Q: What does HISS give for GaIn$_2$AsSb$_2$ in #115 (P = 4 GPa)?
A: The volume is 28.3 Å3/atom.

Task: estimate the HSE06 result for Al5As4Sb in R3m.
Answer: volume 24.2 Å3/atom